Calculated properties

Ag4CaSi2 [Cmmm] | r2SCAN meta-GGA | states at the Fermi level 0.31 per eV per atom